LDA predicts that the VMoN<sub>2</sub> (11-20) surface (P6<sub>3</sub>/mmc) (thickness t = 5.6 Å) has a mean nearest-neighbour distance of 1.960 Å, a separation of the film's two opposite outermost atomic planes of 3.998 Å and a shortest interatomic distance of 1.905 Å.
PBEsol predicts that a neutral C vacancy (next to 4 Hf and 2 Ta) in HfTaC<sub>2</sub> (P4/mmm) (simulation box of 32 atoms) has a density of states within about 0.4 eV of the Fermi energy of 0.261 states/eV per atom.
PBE predicts that TiMoP2 (Imm2) has a theoretical band gap E<sub>g</sub> of 0.0 eV.
PBEsol predicts that a (111)-cut slab of Mo (approx. thickness 10 Å, Ag instead of the outermost Mo) has a density of states within about 0.2 eV of the Fermi energy of 0.921 states/eV per atom.